Computed values

When the reaction HCOOH* + Br* → HCOO* + HBr* on Mo(321) precovered with 6.3 Br per nm² (cell cross-section 1.11 nm^2) is calculated with harmonic transition-state theory on optB88-vdW//rev-vdW-DF2 (remark: the same calculation in rev-vdW-DF2 missed its lab check on clean surfaces' barriers; the layer rearranges into a higher form than its reference, and a lower one may exist), the 200 °C forward rate constant per site at unit coverages, log10(k/s⁻¹) is 2.3, the 300 °C forward rate constant per site at unit coverages, log10(k/s⁻¹) is 4.3, the 400 °C forward rate constant per site at unit coverages, log10(k/s⁻¹) is 5.7 and the log10 of the reverse rate coefficient in s⁻¹ per surface site at 300 °C, for unit coverages of the reacting species is 8.6.
We ran harmonic transition-state theory on rev-vdW-DF2 on the H-transfer step from adsorbed CHC(O)O to the Rh(100) surface, CHC(O)O* → CC(O)O* + H* (remark: this method missed its lab check on barriers) and found that its 200 °C forward rate constant, log10(k/s⁻¹) is 6.9, its 300 °C forward rate constant, log10(k/s⁻¹) is 8.1, its 400 °C forward rate constant, log10(k/s⁻¹) is 8.9 and its log10 of the reverse rate coefficient in s⁻¹ per surface site at 300 °C, for unit coverages of the reacting species is 6.8.